Calculated properties

formula, case, theory, remark, ⁷¹Ga quadrupole coupling constant (C_Q) [MHz]
a-InGaZnO₄ model prepared by cooling at 270 K/ps, "Ga atom (bonded to 4 O; 3.68 Å from the defect) at an O vacancy holding one H (charge -1; as H on metal; the missing O was bonded to 2 In and 1 Zn; nearest metals In at 1.9 Å, In at 2.0 Å, In at 2.6 Å, Ga at 3.2 Å and Ga at 3.3 Å)", HSE06 on r2SCAN geometries, "such values missed their lab check; a learned potential made the glass; metals trap two of the electrons, and in HSE06 such forms are almost never as stable as charge +1; includes a lasting rearrangement of the glass; the sign means little, as η is near 1", -17.4